formula, case, functional, remark, result
reaction CuI* + Al* → AlI* + Cu* on Al-terminated θ-CuAl2(001), -, harmonic transition-state theory on optB88-vdW//rev-vdW-DF2, "the same calculation in rev-vdW-DF2 missed its lab check on barriers; the saddle is only one stage's, and another may be higher; a lower minimum lies just before the saddle; DFT didn't follow the whole path", "log10 of the forward rate constant in s⁻¹ (200 °C, per site at unit coverages) 8.5; log10 of the forward rate constant in s⁻¹ (300 °C, per site at unit coverages) 9.4; log10 of the forward rate constant in s⁻¹ (400 °C, per site at unit coverages) 10.0"
isolated system of one neutral calcium atom and one neutral rhenium atom, "lowest-lying state found, rV(r)/(Z_1Z_2) in atomic units", scalar-relativistic r2SCAN, not checked against measurements, screening function (0.7 Å apart) 0.0205; screening function (0.8 Å apart) 0.0138; screening function (0.9 Å apart) 0.00937